formula & case & method & remark & mean initial-state O 1s core-level shift (CLS) in binding energy vs. the same atoms without the defect [eV] \\
\hline
amorphous indium gallium oxide with an atomic In:Ga ratio of 1:2 & 14 O atoms (those within 4 Å of the defect) at an O vacancy holding one H (charge +1; as H on metal; the missing O was bonded to 1 In and 2 Ga; nearest metals Ga at 1.9 Å, In at 2.2 Å, Ga at 2.3 Å, Ga at 3.1 Å and Ga at 3.7 Å) & DFT (r2SCAN) & not checked against measurements; a learned potential made the glass; without the cell's charged background, about 0.2 eV higher per unit of positive charge & 0.17 \\
In-Ga-Zn oxide (amorphous, 1:2:1 metal atomic ratio) & 13 O atoms (those within 4 Å of the defect) at an O vacancy (charge 0; the missing O was bonded to 2 In, 1 Ga and 1 Zn; nearest metals Zn at 1.7 Å, In at 2.1 Å, In at 2.1 Å, Ga at 2.5 Å and In at 3.3 Å) & DFT (r2SCAN) & not checked against measurements; a learned potential made the glass & 0.00 \\